reaction Al(dmap)(CH3)* → Al(CH3)* + dmap* on Al/Ni-terminated NiAl(110), dmap: 1-dimethylamino-2-propoxide by RPBE//rev-vdW-DF2 (remark: no saddle was found on the path) → maximum energy along the proposed reaction path, relative to the adsorbed reactant 0.99 eV
interstitial F in amorphous In-Ga-Zn oxide (In:Ga:Zn = 3:1:2), at a site where it rests at charge -1 as a fluoride ion, with F bonded to Ga at 1.83 Å, In at 2.24 Å, Fermi level at the conduction band minimum, against ½F2 by DD-PBE0 (remark: a learned potential made the glass; not checked against measurements; one site in one model) → E^f (q = -1) -3.23 eV
Ca/Hf co-substituted wurtzite GaN with cation-site fractions of 8.33% Ca and 8.33% Hf, unstressed, one Ga40Ca4Hf4N48 SQS, +P to −P along the lowest unconstrained path located, 48 f.u. switched by r2SCAN+rVV10 (remark: not checked against measurements) → energy barrier for polarization reversal 93.4 meV per formula unit
a-InGaZnO (In:Ga:Zn = 2:1:1), Ga atom (bonded to 4 O; 3.90 Å from the defect) at an O vacancy holding one H (charge -1; as H on metal; the missing O was bonded to 1 In, 1 Ga and 1 Zn; nearest metals Zn at 1.9 Å, In at 2.2 Å, Ga at 2.4 Å, Ga at 3.0 Å and Ga at 3.4 Å) by LAK on r2SCAN geometries (remark: such values missed their lab check; a learned potential made the glass; metals trap two of the electrons, and in HSE06 such forms are almost never as stable as charge +1; includes a lasting rearrangement of the glass) → ⁷¹Ga C_Q 22.2 MHz
pristine Si(100) with tilted dimers in a p(2×2) arrangement, reaction BCl3 → BCl2* + Cl*, cell footprint 1.18 nm² by r2SCAN+rVV10 → final-state (FS) bond length of the new B–Si bond 2.01 Å, final-state (FS) bond length of the new Cl–Si bond 2.08 Å
Ru (P63/mmc, hexagonal), chlorine interstitial (Cl_{i}), most stable position, Cl coordination: 6 Ru by r²SCAN → Bader charge on Cl -0.62 e, Cl Bader volume 10.4 Å3
Al3Sc (Pm-3m, cubic), free-standing (111) nanofilm (thickness 1.18 nm), thickness: 5 atomic layers, top-side adsorbate: ordered O at 3.5 atoms/nm², temperature: 300 K, transport direction: [10-1] by RPBE on rescaled r2SCAN geometries (remark: not checked against measurements) → conductance per unit width in the ballistic limit 4.80 G₀/nm, Sharvin conductance per unit cross section GSh/A 0.312 ×10¹⁵ S/m², area-normalized ballistic conductance relative to bulk 0.555, conductivity normalised by its bulk value at the same constant τ 0.265, fraction of the adsorbate-free film's ballistic conductance along the same lattice direction 0.910
sublimation 1/2 Ga2(NEt2)2(tBu)2Cl2(s) → GaC8ClH19N(g), crystalline molecular solid, P-1 symmetry, primitive-cell Z = 1 by rev-vdW-DF2 (remark: this method missed its lab check on differences between like compounds) → zero-point energy contribution to the sublimation enthalpy -6.6 kJ/mol
amorphous InGaZnO4, O atom (neighbours Ga at 1.90 Å (which has 4 O), In at 2.13 Å (5 O), In at 2.14 Å (5 O); 2.67 Å from the defect) at an O vacancy (charge 0; the missing O was bonded to 1 In, 1 Ga and 1 Zn; nearest metals In at 1.8 Å, Zn at 1.9 Å, Ga at 2.3 Å, In at 2.9 Å and In at 3.5 Å), 1 eV broadening, energy scale calibrated to ZnO's measured peak by r2SCAN with a full core hole (remark: not checked against measurements; a learned potential made the glass) → oxygen K-edge photoabsorption cross section at peak 1 of 3 1.40 Mb, O K-edge XANES peak height (absolute cross section, 2nd of 3 peaks) 0.70 Mb, O K-edge XAS peak height (absolute cross section, 3rd of 3 peaks) 0.51 Mb
gas-phase reaction Ir(acac)(C4H6) → Ir(acac) + butadiene, C4H6: butadiene, acac: acetylacetonato by ωB97M(2)//PBE0-D3(BJ) (remark: not checked against measurements) → bond dissociation enthalpy at 298 K 430.0 kJ/mol
MgO (Fm-3m, cubic), scandium-on-magnesium substitution (Sc_{Mg}) by DD-RSH-CAM (remark: a further charge may be stable; this method missed its lab check) → max. stable charge state q 1 e, lowest stable charge state 0.00 e
c-BN, Zn_{i} migration, path: the lowest for long-range travel, charge +2 by PBEsol (remark: a rival form or path lies close; not checked against measurements) → migration volume ΔVm = ∂Em/∂P 1.6 Å3, strain derivative of the migration barrier for biaxial strain in the (001) plane (tensile positive), minimum over orientations -85 meV/%, strain derivative of the migration barrier for biaxial strain in the (001) plane (tensile positive), maximum over orientations -45 meV/%, minimum strain derivative of the migration barrier over orientations, uniaxial stress along [110] (tensile strain positive) -165 meV/%, upper limit over orientations of the slope of hopping barrier versus tensile strain, uniaxial loading along [110] 79 meV/%
the reaction CH3CH* + O* → CH2CH* + OH* on Ir(211) by RPBE//rev-vdW-DF2 → transition-state energy relative to the separately adsorbed reactants 1.83 eV
the reaction BHOC(CH3)(CHC(CH3)(O))* → BOC(CH3)(CHC(CH3)(O))* + H* on Ni(111) by rev-vdW-DF2 (remark: not checked against measurements) → ΔE_rxn (species adsorbed separately) -0.13 eV
P substituting for Co at the Σ5 (310)[001] symmetric tilt grain boundary in fluorite CoSi2, with 1.12 solute atoms per square nanometre by PBEsol + Landauer transport (remark: the same calculation in r2SCAN missed its lab check on pure metals' clean boundaries; a lower structure may exist; may not be converged) → solute-induced increase in specific grain boundary resistance 0.29 fΩ m², ASR (area-specific resistance) 2.52 fΩ m², average probability of electron reflection 67.0 %, Landauer conductance per unit cross-sectional area 0.2665 ×10¹⁵ S/m²
gas-phase reaction Ni(acnac)2 → Ni(acnac) + acnac, acnac: 4-methylamino-3-penten-2-onato by r2SCAN-D4//PBE0-D3(BJ) (remark: not checked against measurements; a ground state's spin is unsure) → bond dissociation enthalpy at 298 K 368.0 kJ/mol